{"compound": "OH-terminated α-cristobalite SiO₂(101) with 4.9 single Si-OH groups per nm²", "system": "band of the Si-O stretch of OH bonded to Si (mixed with the motion of the slab's own bonds; the lower in wavenumber of 2 such; 2 modes per cell) at the reacting site after the step O-H* + SiMe3(NC4H8) → O-SiMe2(NC4H8)* + CH4, 1.6 nm² cell", "method": "r2SCAN+rVV10", "remark": "such values missed their lab check in r2SCAN+rVV10; the product may have lower forms", "intensity-weighted mean harmonic frequency [cm⁻¹]": 911, "harmonic wavenumber after deuteration (H → D) [cm⁻¹]": 871}